First-principles data

compound & space group & functional & result \\
\hline
CuMoF$_{6}$ & R$\bar{3}$ & DFT (r2SCAN) & DOS near E$_{F}$ (about ±0.2 eV) 0.534 states/eV per atom; near-E$_{F}$ spin polarization 100 %; largest local magnetic moment (spin contribution) 1.015 μ_B \\
LiAl2BiO6 & R3 & MACE-MPA-0+D3(BJ) (machine-learned potential) & polycrystalline shear modulus in the Voigt-Reuss-Hill approximation 83.00 GPa; polycrystalline Young's modulus (Hill) 211.7 GPa; c$_{11}$ 296.9 GPa; c$_{12}$ 123.8 GPa; c$_{13}$ 86.29 GPa; c$_{33}$ 242.3 GPa \\